Computed values

rev-vdW-DF2 run on silicon (100)-(2×1) surface with one NH2 group and one hydrogen atom per dimer and the groups lined up on one side of the row, band of the symmetric C-H stretch of CH3 bonded to Si (3 modes per cell) at the reacting site after the step N-H* + SiMe3(NMe2) → N-SiMe3* + HNMe2, cell covering 1.2 square nanometres (remark: the product may have lower forms) finished: mean length of the stretching bonds = 1.103 Å
r2SCAN+rVV10 run on hydroxylated α-cristobalite SiO2(101) (single silanols, 4.9 OH/nm²), band of the O-H stretch of weakly hydrogen-bonded OH bonded to Si (2 modes per cell) at the reacting site after the step O-H* + Si(nPr)(OMe)3 → O-Si(nPr)(OMe)2* + MeOH, cell covering 1.6 square nanometres (remark: the product may have lower forms) finished: mean length of the stretching bonds = 0.967 Å, Cartesian force constant between the bond's two atoms (along the bond) = 47.9 eV/Å², hydrogen-bond length from H to O = 2.39 Å